Within HSEsol, monoclinic H4MnO2BrCl in Cm (remark: not the ground state; doubtful: it includes the strain energy of another functional's geometry) is found to have a ΔH_mix relative to H4MnO2Cl2 (C2/m) and H4MnO2Br2 (C2/m) of 2.942 meV atom⁻¹.